Formula  Case  Theory  Remark  Result
the reaction HCOOH* → HCOO* + H* on Ir(111) precovered with 7.8 CO per nm²  1.03 nm² cell  harmonic transition-state theory on optB88-vdW//rev-vdW-DF2  the same calculation in rev-vdW-DF2 missed its lab check on clean surfaces' barriers; the layer rearranges into a higher form than its reference, and a lower one may exist  log10 of the forward rate constant in s⁻¹ (200 °C) 9.5; log10 of the forward rate constant in s⁻¹ (300 °C) 10.1; log10 of the forward rate constant in s⁻¹ (400 °C) 10.5; log10 of the backward rate constant in s⁻¹ (300 °C, per site at unit coverages) 5.8
reaction MoCp(CO)2(NO)* → MoCp(CO)2* + NO* on Mo(110) precovered with 4.6 NH per nm²  1.75 nm² cell  harmonic transition-state theory on optB88-vdW//rev-vdW-DF2  the same calculation in rev-vdW-DF2 missed its lab check on clean surfaces' barriers; an adsorbed state may be short-lived; the saddle has no imaginary mode on a rigid slab; a lower path, on which other bonds change too, may exist; may be too fast, as any rise to the separated fragments isn't counted  log10 of the forward rate constant in s⁻¹ (200 °C) 4.1; log10 of the forward rate constant in s⁻¹ (300 °C) 5.6; log10 of the forward rate constant in s⁻¹ (400 °C) 6.6
CH₃CH(CH₃)NC(CH)NCH(CH₃)CH₃* → CH₃CH(CH₃)NC(C)NCH(CH₃)CH₃* + H* on Co/Si-terminated CoSi₂(110)  -  harmonic transition-state theory on r2SCAN+rVV10//rev-vdW-DF2  the same calculation in rev-vdW-DF2 missed its lab check on barriers  log10 of the forward rate constant in s⁻¹ (200 °C) 9.5; log10 of the forward rate constant in s⁻¹ (300 °C) 10.2; log10 of the forward rate constant in s⁻¹ (400 °C) 10.7; log10 of the backward rate constant in s⁻¹ (300 °C, per site at unit coverages) 9.1
CH₃C(O)CHCCH₂* → CH₂CCHC(CH₂)O* + H* on Al/Ru-terminated RuAl(110)  -  harmonic transition-state theory on optB88-vdW//rev-vdW-DF2  the same calculation in rev-vdW-DF2 missed its lab check on barriers  log10 of the forward rate constant in s⁻¹ (200 °C) 7.3; log10 of the forward rate constant in s⁻¹ (300 °C) 8.2; log10 of the forward rate constant in s⁻¹ (400 °C) 8.8; log10 of the backward rate constant in s⁻¹ (300 °C, per site at unit coverages) 7.6; log10 of the reaction probability per collision from the gas (300 °C) 0.0
SiH₃Cl* → SiH₂Cl* + H* on Cl-precovered Co/Si-terminated CoSi(100) (8.5 Cl/nm²)  1.17 nm² cell  harmonic transition-state theory on r2SCAN+rVV10//rev-vdW-DF2  the same calculation in rev-vdW-DF2 missed its lab check on clean surfaces' barriers; the surface itself rearranges; an adsorbed state may be short-lived; the slab's lower magnetic state isn't used  log10 of the forward rate constant in s⁻¹ (200 °C) 3.8; log10 of the forward rate constant in s⁻¹ (300 °C) 5.0; log10 of the forward rate constant in s⁻¹ (400 °C) 5.9
reaction Rh(acac)(cod)* + O* → Rh(cyclo[CCH2CH2CHCHCH2CH2CH])(acac)* + OH* on Rh(100)  acac: acetylacetonate, cod: 1,5-cyclooctadiene  harmonic transition-state theory on rev-vdW-DF2  this method missed its lab check on barriers  log10 of the forward rate constant in s⁻¹ (200 °C, per site at unit coverages) 8.5; log10 of the forward rate constant in s⁻¹ (300 °C, per site at unit coverages) 9.2; log10 of the forward rate constant in s⁻¹ (400 °C, per site at unit coverages) 9.6; log10 of the backward rate constant in s⁻¹ (300 °C, per site at unit coverages) 3.4
the reaction SiH2I2* → SiH2I* + I* on Si-terminated TaSi2(10-12) precovered with 6.5 I per nm²  1.53 nm² cell  harmonic transition-state theory on r2SCAN+rVV10//rev-vdW-DF2  the same calculation in rev-vdW-DF2 missed its lab check on clean surfaces' barriers; the surface itself rearranges; an adsorbed state may be short-lived; it may split as it lands; the barrier may be far too high, as the path may not begin at the reactant's lowest pose; the layer rearranges into a higher form than its reference, and a lower one may exist; the search may have missed a lower arrangement of the layer  log10 of the forward rate constant in s⁻¹ (200 °C) -15.4; log10 of the forward rate constant in s⁻¹ (300 °C) -10.6; log10 of the forward rate constant in s⁻¹ (400 °C) -7.3
reaction Al(C₂H₅)₃Br* → Al(C₂H₅)₃* + Br* on Al-terminated D023-ZrAl₃(110)  -  harmonic transition-state theory on RPBE//rev-vdW-DF2  -  log10 of the forward rate constant in s⁻¹ (200 °C) 8.9; log10 of the forward rate constant in s⁻¹ (300 °C) 9.7; log10 of the forward rate constant in s⁻¹ (400 °C) 10.2; log10 of the backward rate constant in s⁻¹ (300 °C, per site at unit coverages) 9.2
reaction Cu(iPr-amd)* → Cu* + iPr-amd* on Al-terminated θ-CuAl2(001) precovered with 1.1 iPr-amd per nm²  1.83 nm² cell, iPr-amd: N,N'-diisopropylacetamidinate  harmonic transition-state theory on RPBE//rev-vdW-DF2  the barrier may be too high, as the path starts above the reactants' lowest state; the saddle has no imaginary mode on a rigid slab; the surface itself rearranges; the layer rearranges into a higher form than its reference, and a lower one may exist; may be too fast, as any rise to the separated fragments isn't counted  log10 of the forward rate constant in s⁻¹ (200 °C) 2.3; log10 of the forward rate constant in s⁻¹ (300 °C) 4.3; log10 of the forward rate constant in s⁻¹ (400 °C) 5.7; log10 of the reaction probability per collision from the gas (300 °C, if the layer doesn't block it) 0.0
Al(CH3)2(Cp)(ads) → Al(CH₃)₂(ads) + Cp(ads) on RhAl(110) with Al/Rh termination  -  harmonic transition-state theory on optB88-vdW//rev-vdW-DF2  the same calculation in rev-vdW-DF2 missed its lab check on barriers; an adsorbate's ring lies on the surface, and has nearly left its metal; only an estimate, as no saddle converged  log10 of the forward rate constant in s⁻¹ (200 °C) 12.1; log10 of the forward rate constant in s⁻¹ (300 °C) 12.4; log10 of the forward rate constant in s⁻¹ (400 °C) 12.6
dissociation of adsorbed CH₂C(CH)CH₂ into CH₂C(C)CH₂* and H* on Al-terminated Ni₂Al₃(101̄1)  -  harmonic transition-state theory on RPBE//rev-vdW-DF2  -  log10 of the forward rate constant in s⁻¹ (200 °C) -3.8; log10 of the forward rate constant in s⁻¹ (300 °C) -0.8; log10 of the forward rate constant in s⁻¹ (400 °C) 1.4; log10 of the backward rate constant in s⁻¹ (300 °C, per site at unit coverages) -0.4
reaction TiCpCl3* + H* → TiCpCl2* + HCl* on Si-terminated TiSi(210) (axes b < c < a)  -  harmonic transition-state theory on r2SCAN+rVV10//rev-vdW-DF2  the same calculation in rev-vdW-DF2 missed its lab check on barriers; only an estimate, as no saddle converged  log10 of the forward rate constant in s⁻¹ (200 °C, per site at unit coverages) -3.7; log10 of the forward rate constant in s⁻¹ (300 °C, per site at unit coverages) -0.5; log10 of the forward rate constant in s⁻¹ (400 °C, per site at unit coverages) 1.7; log10 of the backward rate constant in s⁻¹ (300 °C, per site at unit coverages) 5.1
AlI₃* → AlI₂* + I* on Cl-precovered Al/Sc-terminated Al₃Sc(111) (8.6 Cl/nm²)  1.16 nm² cell  harmonic transition-state theory on optB88-vdW//rev-vdW-DF2  the same calculation in rev-vdW-DF2 missed its lab check on clean surfaces' barriers; the saddle has no imaginary mode on a rigid slab; may be too fast, as any rise to the separated fragments isn't counted  log10 of the forward rate constant in s⁻¹ (200 °C) 1.3; log10 of the forward rate constant in s⁻¹ (300 °C) 3.2; log10 of the forward rate constant in s⁻¹ (400 °C) 4.5
reaction Mo(C₆H₆)₂* → Mo(C₆H₆)* + C₆H₆* on Si-terminated tetragonal MoSi₂(112) precovered with 3.6 N(CH₃)₂ per nm²  1.65 nm² cell  harmonic transition-state theory on r2SCAN+rVV10//rev-vdW-DF2  the same calculation in rev-vdW-DF2 missed its lab check on clean surfaces' barriers; the barrier may be too high, as the path starts above the reactants' lowest state; only an estimate, as no saddle converged; may be too fast, as any rise to the separated fragments isn't counted  log10 of the forward rate constant in s⁻¹ (200 °C) -9.8; log10 of the forward rate constant in s⁻¹ (300 °C) -5.9; log10 of the forward rate constant in s⁻¹ (400 °C) -3.1; log10 of the reaction probability per collision from the gas (300 °C, if the layer doesn't block it) -15.5
reaction Si3H8* + F* → SiH3SiH2SiH2* + HF* on Si-terminated IrSi(011) (axes b < a < c) precovered with 5.1 F per nm²  1.57 nm² cell  harmonic transition-state theory on rev-vdW-DF2  this method missed its lab check on clean surfaces' barriers; an adsorbed state may be short-lived; it may split as it lands; the surface itself rearranges; the layer rearranges into a higher form than its reference, and a lower one may exist; the barrier may be too high, as the path starts above the reactants' lowest state; only an estimate, as no saddle converged; further bonds break past the saddle  log10 of the forward rate constant in s⁻¹ (200 °C, per site at unit coverages) 1.9; log10 of the forward rate constant in s⁻¹ (300 °C, per site at unit coverages) 3.6; log10 of the forward rate constant in s⁻¹ (400 °C, per site at unit coverages) 4.8
reaction RuCl₂(CO)₃* → RuCl(CO)₃* + Cl* on Ru/Si-terminated CsCl-type RuSi(110) with 16.5 Ru per nm² preadsorbed  0.97 nm² cell  harmonic transition-state theory on optB88-vdW//rev-vdW-DF2  the same calculation in rev-vdW-DF2 missed its lab check on clean surfaces' barriers; the program warned about an electronic state; an adsorbed state may be short-lived; it may split as it lands; no saddle, as the path falls straight to the products; may be too fast, as any rise to the separated fragments isn't counted; further bonds break past the saddle  log10 of the forward rate constant in s⁻¹ (200 °C) 11.7; log10 of the forward rate constant in s⁻¹ (300 °C) 11.7; log10 of the forward rate constant in s⁻¹ (400 °C) 11.8